First-principles data

Task: estimate the r2SCAN result for the (11-20) rhombohedral intermetallic Ru2Co2NiAl5 surface in R-3m, No. 166 (6.1 Å thick film).
Answer: surface energy σ 2.41 J/m2

Task: estimate the HSE06 result for a (100)-oriented surface of monoclinic lanthanum gallium antimonide (La4GaSb) in C2/c, No. 15 (4.1 Å thick film).
Answer: work function φ 2.81 eV

Task: estimate the PBEsol result for lead incorporated on the indium sublattice (PbIn) (site 2 of 2) in orthorhombic In3Al3B2N8 in Cmm2, No. 35 (substituted fraction x = 1/6) (remark: doubtful).
Answer: total spin moment per cell 0.500 μB and highest spin magnetic moment among all atomic sites 0.072 μB

Task: estimate the r2SCAN result for the (11-20) surface of CsNaCd2Sb2 in P-3m1 (4.8 Å film).
Answer: mean nearest-neighbour distance 3.100 Å, film thickness t from the outermost nuclear positions 4.179 Å and minimum atomic pair distance r_min 2.832 Å

Q: What does PBEsol give for ZrCr6Ge6 in P6/mmm?
A: The cell volume per atom is 13.6 Å3/atom.

Task: estimate the r²SCAN+D3(BJ)+SOC result for a neutral hydrogen interstitial defect (H_{i}) in hexagonal intermetallic Hf3Rh2Al3 in P-62m, No. 189 (24 atoms per supercell, pure elements as reference) (remark: doubtful: it includes the strain energy of another functional's geometry).
Answer: ΔE_f -0.09 eV

Q: What does PET-OMat-S (machine-learned potential) give for monoclinic CuBS2 in P2_1, No. 4?
A: The enthalpy of formation is -0.29 eV/atom.

Q: What does LDA give for the neutral sulfur vacancy (VS) (site 2 of 4) in trigonal MgZn3S2Se2 in P3m1, No. 156 (64 atoms per supercell, pure elements as reference) (remark: doubtful: it includes the strain energy of another functional's geometry)?
A: The ΔE_f is 4.29 eV.

Q: What does PBEsol+DMFT give for a slab model of the (100) surface of manganese aluminum (MnAl) (slab thickness of about 8 Å, indexed in the ordered cell, Al atoms nearest the surface replaced with Sn)?
A: The computed E_g is 0.00 eV.

Q: What does PBEsol give for the (11-20) surface of SrRhZnIn in R3m (4.4 Å film)?
A: The surface energy σ is 0.86 J/m2.

Q: What does GW (G0W0 from r²SCAN) give for tetragonal disodium oxide (Na2O) in P4_2/mnm, No. 136?
A: The computed E_g is 2.50 eV.

Q: What does HSE06 give for monoclinic lanthanum tantalate (LaTaO4) in P2/c, No. 13?
A: The avg. distance from La to its 8 NNs is 2.512 Å.

Q: What does r2SCAN give for monoclinic AgSi2Bi2As in Cc, No. 9?
A: The cell volume per atom is 28.0 Å3/atom.

Task: estimate the r2SCAN result for the (10-11) surface of TaCo6Ge6 in P6/mmm (3.7 Å film).
Answer: work function φ 4.76 eV

Q: What does HSE06 give for Sn2GeSi5 in P3m1?
A: The computed E_gap (HOMO-LUMO) is 0.174 eV.

Task: estimate the HSE06 result for hexagonal intermetallic TaNi3 in P6_3/mmc, No. 194.
Answer: computed E_g 0.00 eV